formula & symmetry & system & theory & remark & result \\
\hline
CsCl-type CoSi & - & -1.5% biaxial strain in the (001) plane & r²SCAN+rVV10 & doubtful & energy relative to the unstrained cell 5.056 meV/atom \\
monoclinic benzene (C6H6) & P21/c & -1.5% biaxial strain in the (001) plane & rVV10 & - & energy relative to the unstrained cell 0.184 meV/atom; mean in-plane stress, positive in tension -0.212 GPa \\
orthorhombic MgGeO3 & Pbca & -2.25% biaxial strain in the (001) plane, other dimensions held & rigid-ion Morse (force field) & - & energy relative to the unstrained cell 7.424 meV/atom; mean in-plane stress, positive in tension -4.848 GPa \\
tetragonal HfScIr2 & P42/mmc & +3.6% uniaxial strain along [100], other dimensions held & DFT-HSE06 & - & energy relative to the unstrained cell 10.74 meV/atom; uniaxial stress, positive in tension 7.066 GPa \\
monoclinic MnNi2 & P21/m & +3% uniaxial strain along [100], other dimensions held & DFT-r2SCAN & doubtful & energy relative to the unstrained cell 6.938 meV/atom; uniaxial stress, positive in tension 6.352 GPa \\
orthorhombic ordered Hf0.125Zr0.125Ti0.75N & Fmmm & +4.5% shear strain between [100] and [010] & PET-OMAD-S (machine-learned potential) & - & energy relative to the unstrained cell 6.959 meV/atom; shear stress 4.993 GPa \\
CsBiSSe & R3m & -0.8% biaxial strain in the (0001) plane & DFT-r2SCAN & - & energy relative to the unstrained cell 0.869 meV/atom; mean in-plane stress, positive in tension -0.543 GPa \\
tetragonal ordered Ba0.75Sr0.25Mg & P4/mmm & +3% uniaxial strain along [001] & SevenNet-l3i5 (machine-learned potential) & - & energy relative to the unstrained cell 0.976 meV/atom; uniaxial stress, positive in tension 0.240 GPa \\
tetragonal Pb4CdS4Te & I4/m & +1% uniaxial strain along [100], other dimensions held & MACE-MPA-0 (machine-learned potential) & - & energy relative to the unstrained cell 0.553 meV/atom; uniaxial stress, positive in tension 0.637 GPa \\
orthorhombic PtNi3Si4 & Cmc21 & +0.75% shear strain between [100] and [010] & PET-OMAD-S (machine-learned potential) & - & energy relative to the unstrained cell 0.216 meV/atom; shear stress 0.750 GPa \\
gamma′-Co4N & - & +2% uniaxial strain along [001] & DFT (LDA) & - & energy relative to the unstrained cell 4.624 meV/atom; uniaxial stress, positive in tension 7.942 GPa \\
LaY3Hf4O14 & R-3m & -1.5% biaxial strain in the (0001) plane, other dimensions held & DFT-HSE06 & doubtful: two programs disagree under PBEsol & energy relative to the unstrained cell 9.013 meV/atom \\
rhombohedral BiNiO3 & R3c & +2% uniaxial strain along [0001], other dimensions held & DFT-r2SCAN & - & energy relative to the unstrained cell 2.273 meV/atom; uniaxial stress, positive in tension 3.712 GPa \\
cubic FePd7 & Fm-3m & +1.5% biaxial strain in the (110) plane & DFT (LDA) & - & energy relative to the unstrained cell 6.617 meV/atom; mean in-plane stress, positive in tension 5.053 GPa \\
monoclinic ordered Cd0.4Hg0.4Zn0.2Se0.6S0.4 & Cm & +2% biaxial strain in the (100) plane, other dimensions held & PET-OMat-S (machine-learned potential) & - & energy relative to the unstrained cell 7.143 meV/atom; mean in-plane stress, positive in tension 2.000 GPa \\
Ru2TaVO8 & Imm2 & +1.2% biaxial strain in the (010) plane & PET-MAD-S 1.6 (machine-learned potential) & - & energy relative to the unstrained cell 5.346 meV/atom; mean in-plane stress, positive in tension 6.350 GPa \\